With HSE06 on r²SCAN geometries, we obtain for a Ga atom (neighbours O at 1.83, 1.87, 1.88 and 2.34 Å; H at 1.69 Å; nearest metal Ga at 2.93 Å; 1.69 Å from the defect) at an O vacancy holding one H (charge +1; as H on metal; the missing O was bonded to 1 In, 1 Ga and 2 Zn; nearest metals Ga at 1.9 Å, Zn at 2.0 Å, In at 2.3 Å, Zn at 2.6 Å and Ga at 3.5 Å) in low-density amorphous InGaZnO4 (5.53 g/cm³) (remark: such values missed their lab check; a learned potential made the glass) a ⁷¹Ga quadrupolar coupling constant C_Q of 21.1 MHz and a quadrupolar asymmetry parameter ηQ of 0.50.